amorphous InGaZnO4 (cooled at 3 K/ps), O atom (neighbours Ga at 1.86 Å (which has 4 O), Zn at 2.02 Å (4 O), Zn at 2.08 Å (4 O), Zn at 2.17 Å (4 O); 2.56 Å from the defect) at an O vacancy (charge +2; the missing O was bonded to 1 In and 2 Ga; nearest metals Ga at 2.4 Å, Zn at 2.7 Å, Ga at 2.7 Å, In at 2.8 Å and Zn at 2.8 Å), 1 eV broadening, energy scale calibrated to ZnO's measured peak | r2SCAN with half a core hole (remark: such values missed their lab check; a learned potential made the glass) | O K-edge XANES onset energy at σ = 0.25 Mb: 532.12 eV | O K-edge XAS centroid (528–548 eV): 538.72 eV | O K-edge XANES peak energy (peak 1 of 5): 534.4 eV | O K-edge NEXAFS peak energy (2nd peak out of 5): 535.9 eV | energy of the 3rd of 5 peaks in the O K-edge XAS spectrum: 539.7 eV | energy position of peak 4 of 5 in the O K-edge X-ray absorption near-edge structure: 543.1 eV